Crystal	Method	Remark	Total dielectric constant (electronic + ionic)
glassy Si-B-O (cation ratio Si:B = 72:28)	r2SCAN meta-GGA	a learned potential made the glass	3.754
amorphous In66Mg29Ge5 oxide	r2SCAN meta-GGA	a learned potential made the glass	13.781
amorphous Si75Ba25 oxynitride with 53% N	r2SCAN meta-GGA	a learned potential made the glass	9.822
glassy Ge-doped Ga2O3 (9 cation % Ge)	r2SCAN meta-GGA	a learned potential made the glass	11.393